Simulation summary

Sc in place of one Ti atom 0.4 Å below the Si/Ti-terminated TiSi(210) surface (axes b < c < a) was studied in rev-vdW-DF2, where its vertical position of Sc above the clean surface's outermost atoms equals -0.13 Å, its Sc displacement from the ideal lattice site equals 0.29 Å, its nearest-neighbor Sc–Si distance equals 2.61 Å, its nearest-neighbor Sc–Ti distance equals 3.25 Å, its Bader net atomic charge Q(Sc) equals 1.34 e and its largest host-lattice atomic displacement u_max equals 0.11 Å.
Within rev-vdW-DF2, Sc substituting for one Si atom at a depth of 4.6 Å in Si/Ti-terminated C54-TiSi₂(131) (crystal axes a, b, c in order of increasing length) is found to have a vertical position of Sc above the clean surface's outermost atoms of -4.47 Å, a Sc displacement from the ideal lattice site of 0.11 Å, a nearest-neighbor Sc–Si distance of 2.66 Å, a nearest-neighbor Sc–Ti distance of 2.67 Å, a Bader net atomic charge Q(Sc) of 1.14 e and a largest host-lattice atomic displacement u_max of 0.22 Å.